PET-MAD-S 1.6 (machine-learned potential) gives V2TiH4 (I41/a, No. 88) a shear modulus (Hill average) of 47.61 GPa, a Young's modulus (Hill average) of 128.7 GPa, an elastic constant C11 of 253.2 GPa, an elastic constant C12 of 111.0 GPa, an elastic constant C13 of 93.55 GPa and an elastic constant C33 of 207.9 GPa.